DFT results

According to r2SCAN+rVV10, LaInSnBi [#47] has an occupation n_5p per In atom of 1.7, an occupation n_5s per Sn atom of 1.5, a tin 5s band centre (filled states only, Fermi level at zero) of -7.01 eV, an occupation n_5p per Sn atom of 2.4, a tin 5p band centre (filled states only, Fermi level at zero) of -2.53 eV and an occupation n_6s per Bi atom of 1.7.

According to r²SCAN, Rh₆PdPt [#12] has an occupation n_4d per Rh atom of 8.2, a rhodium 4d band centre (filled states only, Fermi level at zero) of -2.95 eV, an occupation n_4d per Pd atom of 9.1, a palladium 4d band centre (filled states only, Fermi level at zero) of -3.49 eV, an occupation n_5d per Pt atom of 8.8 and a platinum 5d band centre (filled states only, Fermi level at zero) of -4.10 eV.

According to r²SCAN, ScAuZn₂ [#216] has an occupation n_3d per Sc atom of 2.4, a scandium 3d band centre (filled states only, Fermi level at zero) of -2.12 eV, an occupation n_5d per Au atom of 9.6, a gold 5d band centre (filled states only, Fermi level at zero) of -5.16 eV, an occupation n_3d per Zn atom of 10 and a zinc 3d band centre (filled states only, Fermi level at zero) of -7.52 eV.

At the r2SCAN+rVV10 level, IrSbXeF₁₂ [#9] shows an occupation n_5d per Ir atom of 6.1, a normalized first moment of the occupied Ir 5d projected density of states about the VBM of -4.60 eV, an occupation n_5s per Sb atom of 0.6, a normalized first moment of the occupied Sb 5s projected density of states about the VBM of -8.77 eV, an occupation n_5p per Sb atom of 0.8 and a normalized first moment of the occupied Sb 5p projected density of states about the VBM of -5.37 eV.

At the r²SCAN level, La₃Ni₂Pt₁₃ [#191] shows an occupation n_5d per La atom of 2.0, a lanthanum 5d band centre (filled states only, Fermi level at zero) of -3.36 eV, an occupation n_4f per La atom of 0.2, a lanthanum 4f band centre (filled states only, Fermi level at zero) of -2.15 eV, an occupation n_3d per Ni atom of 8.8 and a nickel 3d band centre (filled states only, Fermi level at zero) of -1.66 eV.

At the r²SCAN level, Y3CrAl3Ge2 [P-62m] shows an occupation n_4d per Y atom of 2.2, an yttrium 4d band centre (filled states only, Fermi level at zero) of -2.52 eV, an occupation n_3d per Cr atom of 5.1, a chromium 3d band centre (filled states only, Fermi level at zero) of -2.13 eV, an occupation n_3p per Al atom of 2.2 and an aluminum 3p band centre (filled states only, Fermi level at zero) of -3.22 eV.

According to r²SCAN, quartz-type BAsO₄ has an occupation n_2p per B atom of 1.1, a normalized first moment of the occupied B 2p projected density of states about the VBM of -5.82 eV, an occupation n_4s per As atom of 0.6, a normalized first moment of the occupied As 4s projected density of states about the VBM of -9.75 eV, an occupation n_4p per As atom of 1.2 and a normalized first moment of the occupied As 4p projected density of states about the VBM of -5.47 eV.

At the r²SCAN level, Sc2CrTeO8 [Cmmm] shows an occupation n_3d per Sc atom of 1.1, a normalized first moment of the occupied Sc 3d projected density of states about the VBM of -3.44 eV, an occupation n_3d per Cr atom of 3.9, a normalized first moment of the occupied Cr 3d projected density of states about the VBM of -2.97 eV, an occupation n_5s per Te atom of 0.7 and a normalized first moment of the occupied Te 5s projected density of states about the VBM of -10.14 eV.

At the r²SCAN level, Ho₂Cr₂C₃ [#12] shows an occupation n_5d per Ho atom of 2.0, an occupation n_3d per Cr atom of 5.0, a chromium 3d band centre (filled states only, Fermi level at zero) of -2.77 eV, an occupation n_2p per C atom of 3.2 and a carbon 2p band centre (filled states only, Fermi level at zero) of -3.62 eV.

At the r2SCAN+rVV10 level, BaAg₂CrSe₄ [#23] shows an occupation n_4p per Se atom of 4.8 and a selenium 4p band centre (filled states only, Fermi level at zero) of -3.24 eV.

According to r²SCAN, AuF₃ [#167] has an occupation n_5d per Au atom of 8.7, a normalized first moment of the occupied Au 5d projected density of states about the VBM of -3.55 eV, an occupation n_2p per F atom of 5.6 and a normalized first moment of the occupied F 2p projected density of states about the VBM of -3.80 eV.

According to r²SCAN, SrPd₄Sn₂ [#136] has an occupation n_4d per Pd atom of 9.4, a palladium 4d band centre (filled states only, Fermi level at zero) of -2.97 eV, an occupation n_5s per Sn atom of 1.5, a tin 5s band centre (filled states only, Fermi level at zero) of -7.84 eV, an occupation n_5p per Sn atom of 2.8 and a tin 5p band centre (filled states only, Fermi level at zero) of -3.14 eV.

According to r²SCAN, Nd₃SbO₇ [#63] has an occupation n_2p per O atom of 4.9 and a normalized first moment of the occupied O 2p projected density of states about the VBM of -1.93 eV.

At the r²SCAN level, Sr3Au4Zn2In2 [P-3m1] shows an occupation n_5d per Au atom of 9.8, a gold 5d band centre (filled states only, Fermi level at zero) of -4.76 eV, an occupation n_3d per Zn atom of 10, a zinc 3d band centre (filled states only, Fermi level at zero) of -7.51 eV, an occupation n_5s per In atom of 1.5 and an indium 5s band centre (filled states only, Fermi level at zero) of -5.18 eV.

At the r²SCAN level, NbV4Sn [F-43m] shows an occupation n_5p per Sn atom of 3.1 and a tin 5p band centre (filled states only, Fermi level at zero) of -3.66 eV.

At the r²SCAN level, Ba₃Si₆O₉N₄ [#143] shows an occupation n_5p per Ba atom of 5.9, a normalized first moment of the occupied Ba 5p projected density of states about the VBM of -10.58 eV, an occupation n_3p per Si atom of 1.0, a normalized first moment of the occupied Si 3p projected density of states about the VBM of -4.66 eV, an occupation n_2p per O atom of 5.2 and a normalized first moment of the occupied O 2p projected density of states about the VBM of -2.66 eV.